First-principles data

r2SCAN run on TiNi5P [No. 123] finished: E_f = -0.48 eV/atom